Calculated properties

| Formula | Symmetry | Theory | Result |
|---|---|---|---|
| NaNiAl3Cl12 | P21/c | r2SCAN+U+rVV10 | mh* along b 17 mₑ; mh* (2° from a) 30 mₑ; mh at 2° to the (001) plane normal 50 mₑ |
| C₅H₃CuIN₃S | No. 14 | r2SCAN+rVV10 | mh* along b 2.6 mₑ; c-axis hole effective mass 3.9 mₑ |
| TlMo(AsO4)2 | P-1 | r2SCAN+U | m*h (27° off [011̄]) 2.2 mₑ; mh* (15° from a) 9.1 mₑ; m*h (15° off [111]) 12 mₑ |
| AgAs₂ (silver arsenide) | No. 14 | r2SCAN meta-GGA | mh at 17° to the (001) plane normal 0.25 mₑ; mh* along b 0.45 mₑ; mh* (17° from a) 1.4 mₑ |
| NaMgSb (sodium magnesium antimonide) | No. 129 | r2SCAN+rVV10 | m* of holes parallel to the (001) plane 0.35 mₑ; c-axis hole effective mass 1.7 mₑ |
| Rb₂HgF₅ (rubidium mercury fluoride) | No. 15 | r2SCAN meta-GGA | c-axis hole effective mass 0.73 mₑ |
| C₄H₇O₃N | No. 7 | r2SCAN+rVV10 | mh* along b 8.1 mₑ; a-axis hole effective mass 13 mₑ |
| SrTaF7 | P21/m | r2SCAN meta-GGA | mh* along b 3.2 mₑ; mh at 42° to [001] 8.7 mₑ; effective mass of holes at 42° to the bc-plane normal 12 mₑ |
| AsC₂O₆Rb | No. 15 | r2SCAN meta-GGA | a-axis hole effective mass 1.7 mₑ; mh* along b 4.2 mₑ; hole effective mass perpendicular to the ab plane 32 mₑ |
| AsBCa₃O₃ | No. 194 | r2SCAN meta-GGA | m* of holes parallel to the (001) plane 3.0 mₑ; c-axis hole effective mass 1.5 mₑ |
| Br₄Cl₂Rb₂Se | No. 139 | r2SCAN+rVV10 | m* of holes parallel to the (001) plane 0.83 mₑ |
| AsO₈P₂Rb | No. 147 | r2SCAN meta-GGA | m* of holes parallel to the (001) plane 4.4 mₑ; c-axis hole effective mass 2.4 mₑ |
| C32H36N2O4S2 | P-1 | r2SCAN+rVV10 | mh* along [110] 1.1 mₑ; m*h (5° off [11̄0]) 16 mₑ |
| NH4BeCl3 | P1 | r2SCAN+rVV10 | a-axis hole effective mass 5.9 mₑ; effective mass of holes at 5° to the ac-plane normal 12 mₑ |
| Sm₂FeN₃ (samarium iron nitride) | No. 71 | r2SCAN meta-GGA | mh* along b 0.52 mₑ; a-axis hole effective mass 0.79 mₑ; c-axis hole effective mass 1.4 mₑ |
| Cl₂S₂Y | No. 2 | r2SCAN+rVV10 | m*h (17° off [101]) 6.1 mₑ; m*h (12° off [101̄]) 8.7 mₑ |
| Li₂YBiS₄ (lithium yttrium bismuth sulfide) | No. 10 | r2SCAN meta-GGA | mh at 15° to [001] 0.22 mₑ; effective mass of holes at 15° to the bc-plane normal 0.83 mₑ; mh* along b 1.1 mₑ |
| Rb2PbTh2Te6 | C2/m | r2SCAN+rVV10 | mh* along b 0.93 mₑ; a-axis hole effective mass 1.2 mₑ; hole effective mass perpendicular to the ab plane 5.6 mₑ |
| Co₂O₁₄P₄Si | No. 15 | r2SCAN+U | mh* along b 3.5 mₑ |
| C32H34N4O10 | P-1 | r2SCAN+rVV10 | effective mass of holes at 3° to the b-axis 10 mₑ; effective mass of holes at 23° to the bc-plane normal 39 mₑ |
| Lu(ClO₄)₃·3H₂O | No. 2 | r2SCAN+rVV10 | mh at 13° to [001] 43 mₑ |
| MnIn6Cl8 | R-3 | r2SCAN+U+rVV10 | m* of holes parallel to the (001) plane 1.9 mₑ; c-axis hole effective mass 3.8 mₑ |
| Tl3Zn2SnF9 | P-3m1 | r2SCAN meta-GGA | m* of holes parallel to the (001) plane 2.0 mₑ; c-axis hole effective mass 3.3 mₑ |
| Li₂O₅Si₂ | No. 60 | r2SCAN meta-GGA | c-axis hole effective mass 6.0 mₑ; a-axis hole effective mass 6.2 mₑ; mh* along b 6.6 mₑ |